Computed values

r²SCAN predicts that CoNi4Al5 in P4/mmm (-1% uniaxial strain along [100]) has a density of states within about 0.2 eV of the Fermi level of 0.436 states/eV per atom.
PBE+U gives CoCuF6Fe in P321, No. 150 a lattice constant a of 9.059 Å and a lattice constant c of 4.616 Å.
EAM (force field) predicts that ordered W0.375Mo0.625 in Cmm2, No. 35 (+1.2% uniaxial strain along [100]) has a volume of 16 Å³/atom.
HSE06@PBE gives ordered Hf0.5Zr0.5Se2 in P-3m1, No. 164 (+0.75% biaxial strain in the (0001) plane) a computed band gap of 0.9 eV.
r²SCAN gives AlCo2O4 in Imma, No. 74 a net moment of 0.0 μB/atom.
r²SCAN predicts that Ni2PtSi6 in I4/mmm, No. 139 (at 4.5 GPa) has a density of states within about 0.2 eV of the Fermi level of 0.257 states/eV per atom.
r²SCAN gives GeHfRh in P-62m, No. 189 (-3% biaxial strain in the (0001) plane, other dimensions held) a density of states within about 0.2 eV of the Fermi level of 0.500 states/eV per atom and a mean in-plane stress, positive in tension of -15.14 GPa.
r2SCAN+D3(BJ)-ATM gives magnesium sulfide in P6_3mc, No. 186 a lowest optical phonon at the zone centre (negative if imaginary) of 64.61 cm⁻¹, a mean electronic relative permittivity of 3.764, a long-wavelength refractive index (mean over directions) of 1.940 and a birefringence (extraordinary less ordinary index) of 0.011. Experiment gives MgS (B1, Fm-3m) a refractive index of 2.271 (at 589 nm). Experiment gives MgS (rock salt, Fm-3m) an electronic permittivity of 5.1.
GGA-PBEsol predicts that ZrAl3-type InPd3 in I4/mmm, No. 139 has a volume of 16 Å³/atom.
LDA predicts that ordered BaZr0.5Ti0.5O3 in Pmm2, No. 25 (+2% biaxial strain in the (001) plane) has an energy relative to the unstrained cell of 11.19 meV/atom and a mean in-plane stress, positive in tension of 6.723 GPa.
GGA-PBE predicts that ordered Ta0.5Nb0.5C in P-6, No. 174 (at 8 GPa) has a change in volume of -2.990 %.
PBE0 predicts that titanium dioxide in P3_221, No. 154 (-0.8% biaxial strain in the (0001) plane) has a computed band gap of 5.8 eV. In the lab, unstrained TiO2 (tetragonal) shows a band gap of 3.1 eV.
r²SCAN gives Pb2ZrHfO6 in P4mm a hole mass (harmonic mean over directions) of 0.626 m_e.
r²SCAN gives AlS3Y in R-3c, No. 167 (remark: doubtful: it includes the strain energy of another functional's geometry) an energy of formation of -1.7 eV/atom.
GGA-PBEsol gives CuSbS2 in R-3m a density of states within about 0.2 eV of the Fermi level of 0.173 states/eV per atom and a mean Fermi velocity of 4.812 10⁵ m/s.
GGA-PBEsol predicts that N3TaTiW in P-6, No. 174 has a density of states within about 0.4 eV of the Fermi level of 0.150 states/eV per atom.
LDA predicts that CaHf2O5 in Cmcm (-1.5% biaxial strain in the (001) plane) has a volume of 14 Å³/atom.
WC gives monoclinic strontium zinc tungstate (+1.5% biaxial strain in the (001) plane) an energy relative to the unstrained cell of 3.637 meV/atom and a mean in-plane stress, positive in tension of 3.092 GPa.
GGA-PBEsol gives LaZn in Pm-3m a density of states within about 0.2 eV of the Fermi level of 0.997 states/eV per atom, a mean Fermi velocity of 4.431 10⁵ m/s, a shear modulus (Hill average) of 27.27 GPa, a Young's modulus (Hill average) of 69.90 GPa, an elastic constant C11 of 73.99 GPa and an elastic constant C12 of 42.99 GPa.
HSE06@PBE gives a 2D sheet of GaSb3Se4Te2 (+1% biaxial strain in its plane) (remark: doubtful) an electron affinity of 4.5 eV.
PBE+D3(BJ) gives ordered PtS0.5Se1.5 in P2/m, No. 10 a shortest distance from S to its first shell of neighbours of 2.413 Å and a longest distance from S to its first shell of neighbours of 2.428 Å.
mBJ gives FeNaO6Y2 in R-3, No. 148 (+3% uniaxial strain along [0001], other dimensions held) a mean electron mass of 2.89 m_e.
GGA-PBE predicts that Pb2TeSe5 in C2/c has a computed band gap of 0.2 eV.
Stillinger-Weber (force field) gives Cd6S5Se in P3m1 a volume of 25 Å³/atom.
LDA predicts that ordered WS0.75Se1.25 in Cm, No. 8 (remark: doubtful: it includes the strain energy of another functional's geometry) has an energy of formation of -0.8 eV/atom.
r2SCAN+D3(BJ) gives ordered W0.25Mo0.75STe in Pm, No. 6 a volume of 22 Å³/atom.
GGA-PBE predicts that RbNiI3 in P63/mmc has a volume of 38 Å³/atom.
GGA-PBEsol gives AlCoNi in I4mm, No. 107 (remark: doubtful: it includes the strain energy of another functional's geometry) an energy of formation of -0.3 eV/atom.
GGA-PBEsol predicts that BaO9Pb2Zr3 in Amm2, No. 38 has a volume of 15 Å³/atom.
GGA-PBE gives ordered Ca0.5Sr0.5ZrO3 in P4/mmm, No. 123 (remark: doubtful) a hole mass (harmonic mean over directions) of 1.291 m_e.
GGA-PBEsol gives Al3BiO6 in R3, No. 146 a hole mass (harmonic mean over directions) of 1.871 m_e.
vdW-DF-C09 gives L21 InNi2Ti a volume of 14 Å³/atom.